Simulation summary

When a neutral O vacancy in delafossite LaCuO2 (space group R-3m) (32-atom cell, from the pure elements) is calculated with DFT (PBEsol) (remark: doubtful), the E_f is 5.31 eV.
We ran DFT (PBEsol) on neutral interstitial Mo (Mo_{i}) in MoWS4 (space group P-6m2) (24-site supercell, all Δμ = 0 relative to the elemental phases) (remark: doubtful: it includes the strain energy of another functional's geometry) and found that its E_f is 2.53 eV.
When a neutral Si vacancy (6-fold site) in NbReSi (space group P31m) (27-atom cell, from the pure elements) is calculated with optB88-vdW (remark: doubtful: it includes the strain energy of another functional's geometry), the E_f is 1.04 eV.
We ran PET-OMat-S+D3(BJ) (machine-learned potential) on a neutral P antisite on the Ga site (P_{Ga}) (site 1 of 4) in Ga4AsPSb2 (space group Pm) (32-site supercell, all Δμ = 0 relative to the elemental phases) and found that its E_f is 1.87 eV.
When a neutral missing P atom (v_{P}) in HgLiP (space group R3m) (referenced to the elemental phases, 24 atoms per supercell, biaxial ε∥ = +3% in (111)) is calculated with PBE+D3(BJ) (remark: doubtful), the E_f is 1.70 eV.
We ran DFT (LDA) on a neutral missing W atom (v_{W}) in 2H-WS2 (24-atom host supercell, S-rich regime) (remark: doubtful: it includes the strain energy of another functional's geometry) and found that its E_f is 3.57 eV.
We ran r2SCAN+D3(BJ)-ATM on a neutral missing N atom (v_{N}) (next to 2 Ge and 1 Si) in Ge5SiN8 (space group I-4) (28-site supercell, all Δμ = 0 relative to the elemental phases) (remark: doubtful: it includes the strain energy of another functional's geometry) and found that its E_f is 3.77 eV.
When a neutral O interstitial (O_{i}) in CaF2-type Al2Pt (24-atom host supercell, Pt-rich regime) is calculated with MACE-MPA-0 (machine-learned potential), the E_f is -1.48 eV.
When a neutral missing Ir atom (v_{Ir}) in Pt7Ir (space group Cmmm) (32-atom host supercell, Pt-rich regime) is calculated with DFT (PBEsol), the E_f is 0.85 eV.
When a neutral Cl vacancy in AgCd2CCl (space group Pm) (30-atom cell, from the pure elements) is calculated with PET-OMat-S (machine-learned potential), the E_f is 1.66 eV.
When a neutral Mo vacancy (13-fold site) in V2Mo8Ge3Si3 (space group C2) (32-atom cell, from the pure elements) is calculated with r2SCAN+rVV10 (remark: doubtful: it includes the strain energy of another functional's geometry), the E_f is 1.81 eV.
We ran RPBE on a neutral missing Ta atom (v_{Ta}) in Mo2Ta2HfC5 (space group C2/m) (30-site supercell, all Δμ = 0 relative to the elemental phases) (remark: doubtful: it includes the strain energy of another functional's geometry) and found that its E_f is 4.31 eV.
When a neutral missing Zn atom (v_{Zn}) (site 2 of 2) in ZnMgTe2 (space group P3m1) (32-site supercell, all Δμ = 0 relative to the elemental phases) is calculated with DFT (PBE), the E_f is 2.51 eV.
We ran MACE-MPA-0 (machine-learned potential) on a neutral missing Si atom (v_{Si}) (site 4 of 4) in MoSi4C5 (space group P3m1) (40-site supercell, all Δμ = 0 relative to the elemental phases) and found that its E_f is 5.27 eV.
When a neutral In-on-Ti antisite (site 1 of 2) in Ti4InAlN2 (space group P-6m2) (32-atom cell, from the pure elements) is calculated with DFT (PBE), the E_f is 3.75 eV.
We ran DFT (PBE) on a neutral H interstitial (H_{i}) in NbTaLi2O6 (space group R3) (40-site supercell, all Δμ = 0 relative to the elemental phases) (remark: doubtful: it includes the strain energy of another functional's geometry) and found that its E_f is 1.29 eV.
When a neutral Li interstitial in CdZnS2 (space group P3m1) (36-atom cell, from the pure elements) is calculated with DFT (LDA) (remark: doubtful: it includes the strain energy of another functional's geometry), the E_f is -0.05 eV.
We ran PET-OMat-S+D3(BJ) (machine-learned potential) on a neutral In-on-Al antisite in Sc2In2AlN5 (space group R3m) (40-atom cell, from the pure elements) and found that its E_f is 2.91 eV.
When a neutral missing Si atom (v_{Si}) (next to 6 Pd and 3 Pt) in PdPtSi (space group P31m) (27-site supercell, all Δμ = 0 relative to the elemental phases) is calculated with DFT (LDA) (remark: doubtful: it includes the strain energy of another functional's geometry), the E_f is 3.75 eV.
When a neutral F interstitial (F_{i}) in cubic spinel In2ZnO4 (28-site supercell, all Δμ = 0 relative to the elemental phases) is calculated with SevenNet-l3i5 (machine-learned potential), the E_f is 0.25 eV.
When a neutral missing As atom (v_{As}) (site 1 of 5) in AlGa4As5 (space group Cm) (30-site supercell, all Δμ = 0 relative to the elemental phases) is calculated with DFT (PBE) (remark: doubtful), the E_f is 3.21 eV.
When a neutral missing Ge atom (v_{Ge}) in HfGeO4 (space group Cmmm) (24-site supercell, all Δμ = 0 relative to the elemental phases) is calculated with MS2 (remark: doubtful: it includes the strain energy of another functional's geometry), the E_f is 10.02 eV.
When a neutral Pt antisite on the Na site (Pt_{Na}) (15-fold site) in PtRuNa4Sb4 (space group P-1) (30-site supercell, all Δμ = 0 relative to the elemental phases) is calculated with PET-OMAD-S (machine-learned potential), the E_f is 0.59 eV.
We ran SevenNet-l3i5 (machine-learned potential) on a neutral Sn antisite on the Si site (Sn_{Si}) in SnGe4Si (space group P3m1) (54-site supercell, all Δμ = 0 relative to the elemental phases) and found that its E_f is -0.14 eV.
We ran PBE+D3(BJ) on a neutral Li interstitial (Li_{i}) in cubic In2ZnS4 (28-site supercell, all Δμ = 0 relative to the elemental phases) (remark: doubtful: it includes the strain energy of another functional's geometry) and found that its E_f is -0.86 eV.
We ran r2SCAN+D3(BJ) on neutral interstitial Si (Si_{i}) in ZrSiC2 (space group R3m) (64-site supercell, all Δμ = 0 relative to the elemental phases) and found that its E_f is 1.45 eV.
When a neutral missing Cr atom (v_{Cr}) (site 2 of 3) in monoclinic Cr5Te8 (26-atom host supercell, Te-rich regime) is calculated with MACE-MPA-0 (machine-learned potential), the E_f is 0.63 eV.
When a neutral Se antisite on the Te site (Se_{Te}) (site 1 of 2) in Ga3InTeSe3 (space group P1) (32-site supercell, all Δμ = 0 relative to the elemental phases) is calculated with PET-MAD-S 1.6+D3(BJ) (machine-learned potential), the E_f is -0.48 eV.
When a neutral As vacancy in In3P2As (space group P3m1) (24-atom cell, from the pure elements) is calculated with MACE-MPA-0 (machine-learned potential), the E_f is 1.92 eV.
When a neutral missing Nb atom (v_{Nb}) in ferroelectric NbLiO3 (space group R3c) (40-site supercell, all Δμ = 0 relative to the elemental phases) is calculated with PET-OMat-S+D3(BJ) (machine-learned potential), the E_f is 16.66 eV.
When a neutral B interstitial (B_{i}) in NbTaN2 (space group P-6m2) (36-site supercell, all Δμ = 0 relative to the elemental phases) is calculated with DFT (PBEsol), the E_f is 4.99 eV.
We ran DFT (PBE) on neutral interstitial P (P_{i}) in GaIn2B3N3P3 (space group P31m) (36-site supercell, all Δμ = 0 relative to the elemental phases) and found that its E_f is 4.11 eV.